First-principles data

At the HSE level, an O vacancy (charge +1; the missing O was bonded to 1 In, 2 Ga and 1 Zn; nearest metals Ga at 1.8 Å, Ga at 1.9 Å, In at 2.2 Å, Zn at 2.2 Å and In at 3.7 Å) in amorphous In-Ga-Zn oxide (In:Ga:Zn = 2:1:1) (remark: not checked against measurements; a learned potential made the glass) shows an energy relative to the mean of the two neighbouring charge states (positive if this form is never stable) of 1.62 eV.

At the PBEsol on HSE06 geometries level, a N–O defect pair (N_C–O_C) in 4H-SiC (4H polytype, charge 0, spin 1/2, on the hexagonal site of C and the quasi-cubic site of C, about Cs symmetry, nucleus: C with 4 Si at 1.86 to 1.89 Å, 4.46 Å from the atom with the most spin, mean of 2 alike) (remark: this charge is never the stable one) shows an isotropic ¹³C hyperfine coupling a of 18.2 MHz, an axial ¹³C hyperfine coupling b (A∥ = a + 2b) of 0.63 MHz and a net spin on the atom (in its Voronoi cell) of 0.010 electrons.

According to r²SCAN+rVV10, a 4-atom tantalum nucleus on the clean AlN(10-10) surface (lowest form found, unreacted with the surface) (remark: this method missed its lab check; rests on an intact structure that is metastable against reacting with the surface; the program warned about an electronic state; the flat form isn't level) has an energy to split into adsorbed clusters of 2 and 2 atoms of 3.66 eV.

At the r²SCAN+rVV10 level, the etch step *AlF3 + HF(g) → *AlF3-F + H (on 1 O) (HF splitting its H-F bond) on fluorinated α-Al2O3(0001), with 15.3 bridging F per nm² (1.37 nm² cell) (remark: a surface atom is also pulled from its site; the reacting atom has left the lattice) shows a zero-point correction to the reaction energy (from the separated reactants to the product) of 0.12 eV.

According to r²SCAN, W (Im-3m) (in shear on (110) along [1-11], other stresses relaxed) (remark: not checked against measurements) has an engineering shear strain at the peak stress of 17.5 %.

At the scalar-relativistic Hartree-Fock level, an isolated pair of neutral Sr and In atoms (lowest electronic state found, relative to the separate atoms) (remark: not checked against measurements) shows an interaction energy (2.2 Å apart) of 4.096 eV, an interaction energy (2.4 Å apart) of 2.129 eV, an interaction energy (2.6 Å apart) of 1.032 eV and an interaction energy (2.8 Å apart) of 0.465 eV.

According to transition-state theory on ωB97M-V//r²SCAN+rVV10, the reaction O-H* + Hf(MeCp)2Me(OMe) → O-Hf(MeCp)2(OMe)* + CH4 (Hf(MeCp)2Me(OMe) = methoxo(methyl)bis(methylcyclopentadienyl)hafnium) at a full inhibitor layer of acetic acid (bound by AcOH + OH* → C2H3O2* + H2O; 3.4 per nm²) on amorphous SiO2 with 4.1 OH per 100 Å² of surface (1.45 nm² cell, gas at 10 Pa) (remark: not checked against measurements; a spectator ligand has slipped on or left its metal; one patch of a glass that a learned potential made; the slab has a lower form; with estimated vibrations) has a log10 of the reverse rate constant in s⁻¹ (250 °C) of -4.8.

According to HSE06 on r²SCAN geometries, an O atom (neighbours Ga at 1.91 Å (which has 4 O), In at 2.08 Å (4 O), In at 2.16 Å (5 O), Zn at 2.25 Å (6 O); 2.68 Å from the defect) at an O vacancy (charge +1; the missing O was bonded to 2 In and 2 Ga; nearest metals In at 2.0 Å, Ga at 2.1 Å, Ga at 2.3 Å, In at 2.6 Å and Zn at 2.9 Å) in am-InGaZnO4 (remark: not checked against measurements; a learned potential made the glass; it may ionize in a larger cell; this form is never the stable one in HSE06) has an isotropic ¹⁷O hyperfine coupling of -65.0 MHz, a principal ¹⁷O hyperfine value (smallest in size) of -56.9 MHz, a principal ¹⁷O hyperfine value (middle in size) of -57.7 MHz and a principal ¹⁷O hyperfine value (largest in size) of -80.2 MHz.